Simulation summary

Q: What does HSEsol+SOC give for Si2CGe (P3m1) (+2.4% biaxial strain in the (0001) plane, other dimensions held)?
A: The computed band gap is 0.00 eV.

Task: estimate the DFT-HSE06 result for As2GeTe4 (R-3m) (+1.2% biaxial strain in the (0001) plane).
Answer: computed band gap 0.40 eV